## NaCa$_{3}$RuO$_{6}$ (space group R$\bar{3}$c, rhombohedral)
hybrid DFT (HSE06) results
calculated direct band gap: 2.86 eV
calculated band gap with SOC: 2.81 eV

## SmZn3P3 (space group P63/mmc)
hybrid DFT (HSE06) results
remark: 4f levels left out
calculated direct band gap: 1.79 eV
calculated band gap with SOC: 0.57 eV